Computed values

compound & space group & case & functional & remark & result \\
\hline
monoclinic HfO2 & - & Si-Mg pair (Si_Hf–Mg_Hf) & HSE06 & some electrons of Mg_Hf–Si_Hf(-3) may be the host's own & binding energy Eb for Mg_Hf[−2] + Si_Hf[−1] -> (Mg_Hf-Si_Hf)[−3] (energy cost of separating the pair) 0.28 eV \\
Al2SiO5 & Pnnm & Al vacancy, site 4e at 0 0 0.24 & HSE06 & - & E(−2/−3) - E_VBM 3.30 eV; E_CBM - E(−2/−3) 3.52 eV \\